Calculated properties

Crystal & Space group & Case & Functional & Calculated largest energy gap near the Fermi level [eV] & Calculated energy separation between the highest filled and lowest empty states [eV] \\
\hline
Mg3ZnO4 & P-43m & Ga substituting for Zn, 1 in 4 & BLYP & 2.766 & 0.000 \\